We ran DFT (PBEsol) on Rb<sub>3</sub>Cl<sub>2</sub>Br (P-3m1, trigonal) and found that its ε<sub>s</sub> is 5.